PBE predicts that WScSiGe [Pmc2₁] (remark: doubtful: it includes the strain energy of another functional's geometry) has a ΔH_f of -0.20 eV/atom.
PBE gives NbTa₂K₃S₉ [P4/mmm] an electronic DOS in a window of about ±0.4 eV centered on the Fermi energy of 0.314 states/eV per atom.